Q: What does HISS give for the (100) surface plane of tetragonal Mg1 Te5 Y4 (space group No. 87) (9.6 Å film)?
A: The work function Φ is 3.02 eV.

Q: What does r2SCAN give for the (001) surface plane of orthorhombic In2 Pd1 Sc1 (space group No. 63) (14.5 Å film)?
A: The work function Φ is 4.07 eV.

Q: What does PBEsol give for the (100) surface plane of tetragonal Fe1 Ni1 Pd1 (space group No. 107) (5.2 Å film)?
A: The work function Φ is 4.64 eV.

Q: What does vdW-DF2 give for the (110) surface of V5MoFe4 (space group P4/mmm) (8.2 Å film) (remark: doubtful)?
A: The work function Φ is 4.92 eV.

Q: What does PBEsol give for the (11-20) surface plane of trigonal Al5 Ni1 (space group No. 164) (7.0 Å film)?
A: The work function Φ is 4.21 eV.

Q: What does HSE06 give for the (010) surface plane of orthorhombic La5 Ru1 Sn2 (space group No. 55) (18.7 Å film)?
A: The work function Φ is 2.84 eV.

Q: What does r2SCAN+SOC give for the (11-20) surface plane of hexagonal Bi1 C2 Ge1 Ti4 (space group No. 187) (6.3 Å film)?
A: The work function Φ is 3.57 eV.

Task: estimate the PBEsol result for the (11-20) surface plane of hexagonal Al1 Ga1 Mg4 Pd2 (space group No. 187) (8.8 Å film).
Answer: work function Φ 4.20 eV

Q: What does HSE06 give for a film with its surfaces parallel to the (001) planes of Ag5 Au6 In1 (about 12 Å thick ({110} on the underlying tetragonal axes))?
A: The work function Φ is 4.45 eV.

Task: estimate the HSE06 result for the (10-10) surface plane of hexagonal Al2 Pt3 Sc1 (space group No. 194) (11.1 Å film).
Answer: work function Φ 4.37 eV

Task: estimate the PBEsol result for the (11-20) surface plane of rhombohedral Au4 La1 Mg2 Zn1 (space group No. 166) (11.3 Å film).
Answer: work function Φ 3.95 eV

Q: What does r2SCAN give for the (10-10) surface plane of hexagonal In3 Ir2 Mg3 Pt1 (space group No. 189) (13.2 Å film)?
A: The work function Φ is 4.10 eV.